C28H32N2Si2 [P-1, triclinic]
functional: r2SCAN+rVV10 shifted to the HSE06 gap
constringence: 8.5